Crystal; System; Functional; Remark; Result
interstitial O near the Al₂O₃/Ga-terminated GaAs(001) interface; 2.4 Å into the GaAs from interface 2, the lower cation-terminated (001) face of GaAs against Al2O3, bonded to 1 As + 1 Ga at charge 0, bonded to 4 Ga at charge -2; HSE06; "one site in one model; its depth differs with its charge; this method missed its lab check"; isotropic HFCC (75As) of the atom with the largest spin population, charge state -1 185.8 MHz
H interstitial near the Al₂O₃/In₀.₅Ga₀.₅As(110) interface; 8.0 Å into the In0.5Ga0.5As from interface 2, the lower (110) face of In0.5Ga0.5As against Al2O3, bonded to 1 As at charge +1, bonded to 1 Ga at charge -1; HSE06; "one site in one model; this method missed its lab check"; isotropic HFCC (75As) of the atom with the largest spin population, charge state 0 355.0 MHz